Crystal  Space group  Case  Method  Remark  Result  experiment
Mn2ZnGa  P4/mmm  -  r2SCAN meta-GGA  -  crystal elongation from the Wulff construction 1.01; ECS flatness 1; surface energy weighted by Wulff facet area fractions 1.37 J/m²; nanoparticle formation energy (size 5 nm) -0.029 eV per atom; Wulff shape sphericity Ψ 0.92  -
FeCo10B3  #225  double counting: fixed, kelvin: 600  r2SCAN+DMFT at 600 K with a fixed double counting  -  magnetic-ion character at the poorer band edge in DMFT, set to 0 if gapless or if a wide band determines the gap 0.00 %  -
La4Sb3O4  Amm2  (102) surface  r2SCAN+rVV10  -  surface energy 0.87 J/m²  -
Sc2PtSi3  #69  -  r2SCAN meta-GGA  -  ρ_calc 5.89 g/cm3; energy above the convex hull of competing phases 20 meV/atom; energy of cohesion 5.54 eV per atom; N(EF) 0.47 per eV per atom  -
CaPtIn  Pnma  -  r2SCAN+rVV10  -  crystal elongation from the Wulff construction 1.05; ECS flatness 1.08; proportion of the equilibrium particle surface occupied by the dominant facet type 21 %; surface energy weighted by Wulff facet area fractions 1.11 J/m²; nanoparticle formation energy (size 5 nm) -0.731 eV per atom; Wulff shape sphericity Ψ 0.96  -
HfMoN  #129  -  r2SCAN, Reuss's bound at 300 K  -  r2SCAN-calculated K_Reuss at 300 K 260.4 GPa  -
Cr3Ni7  #12  -  r2SCAN meta-GGA  -  magnetic moment per atom 0.00 μB per atom  -
spinel Co2SiO4  -  -  HSE06 hybrid DFT  -  theoretical band gap 3.71 eV  -
Sc2AgAl  P4/mmm  (001) surface  r2SCAN+rVV10  -  surface energy 1.62 J/m²  -
Sc4CoRu3 (100)  #139  -  r2SCAN meta-GGA  -  r²SCAN adsorption energy of H -1.16 eV; r²SCAN adsorption energy of CH3 -0.30 eV; r²SCAN adsorption energy difference ΔE_H − ΔE_CH3 -0.86 eV  -
Bi3NbO7  #20  -  r2SCAN+rVV10  -  theoretical band gap 2.30 eV  -
Ca2Co2I  P63/mmc  (0001) surface  r2SCAN meta-GGA  -  electron work function 4.05 eV  -
BaSr5Nb36O96  C2  -  r2SCAN meta-GGA  -  ρ_calc 5.05 g/cm3; energy above the convex hull of competing phases 17 meV/atom; energy of cohesion 6.70 eV per atom  -
Ni2N  #123  point defect O_i  r2SCAN meta-GGA  -  binding energy for single-O insertion 0.17 eV; ΔV_rel(O_i) 4.3 Å3; change in total cell magnetisation on addition of one oxygen atom 0.00 Bohr magnetons  -
perovskite KZnF3  Pm-3m  -  r2SCAN+rVV10  -  ρ_calc 4.10 g/cm3; energy above the convex hull of competing phases -25 meV/atom; energy of cohesion 3.93 eV per atom  density = 4.024 g/cm³ (cubic perovskite, 295 K, X-ray density)
Nd5SiTe5  C2/m  -  r2SCAN meta-GGA  -  crystal elongation from the Wulff construction 1.09; ECS flatness 1.07; proportion of the equilibrium particle surface occupied by the dominant facet type 36 %; surface energy weighted by Wulff facet area fractions 0.48 J/m²; nanoparticle formation energy (size 5 nm) -1.451 eV per atom; Wulff shape sphericity Ψ 0.83  -
PbLaO  P4/nmm  (100) surface  r2SCAN meta-GGA  -  surface energy 0.73 J/m²  -
Mg3TeSe2  Cc  -  HSE06 hybrid DFT  -  formation energy from the elements -1.28 eV per atom  -
CaLa2Sb2  #127  -  r2SCAN+rVV10  -  theoretical band gap 0.00 eV  -
CuGe2Sb3  Cc  -  r2SCAN meta-GGA  -  ρ_calc 5.73 g/cm3; energy above the convex hull of competing phases 68 meV/atom; energy of cohesion 3.15 eV per atom; N(EF) 0.07 per eV per atom  -
YBiTe3  R3m  -  vdW-DF-cx  -  layer exfoliation energy 25.9 meV Å⁻²; monolayer ionization potential 5.558 eV; areal magnetization of an isolated monolayer 0 μB per nm²; theoretical monolayer Eg,dir − Eg 0.00 eV; theoretical ΔEg (free-standing 1L − bulk) 0.34 eV  -
Hf9Mo4B  P63/mmc  -  r2SCAN meta-GGA  -  formation energy from the elements -0.19 eV per atom  -
TlSO3F  #62  -  HSE06 hybrid DFT  -  theoretical band gap 6.15 eV  -
thortveitite-type Sc2Si2O7  -  -  r2SCAN meta-GGA  -  ρ_calc 3.39 g/cm3; energy above the convex hull of competing phases -31 meV/atom; energy of cohesion 6.83 eV per atom  density = 3.39 g/cm³
Zr5OsIr2  #38  -  r2SCAN meta-GGA  30% if the elements aren't told apart  proportion of the equilibrium particle surface occupied by the dominant facet type 18 %  -
Ca6MnO8  Fm-3m  -  r2SCAN meta-GGA  -  shear modulus 77 GPa; elastic modulus 189 GPa  -
Nb2F5  Im-3m  -  r2SCAN+rVV10  or more  lightest principal electron mass 50.00 m₀; largest principal value of the conduction-band effective mass tensor 50 m₀  -
wurtzite-kesterite Cu2ZnSiS4  -  -  DD-r2SCANH with spin-orbit coupling  -  difference between the lowest direct and fundamental band gaps (E_dir − Eg) in DD-r2SCANH 0.00 eV  -
Zr32BN40  #8  spin polarization neglected  r2SCAN meta-GGA  -  ρ_calc 6.08 g/cm3; energy of cohesion 6.99 eV per atom; N(EF) 0.253 per eV per atom  -
RbNi2Al9  P6/mmm  (11-20) surface, no spin  r2SCAN meta-GGA  -  surface energy 1.17 J/m²  -
Nb3AlC2  P63/mmc  neutral Al vacancy  r2SCAN meta-GGA  -  net magnetic moment of the vacancy supercell relative to the pristine supercell 0.00 Bohr magnetons  -
Ni2CrS4  #74  -  r2SCAN meta-GGA  -  atomic volume 15.9 Å³/atom  -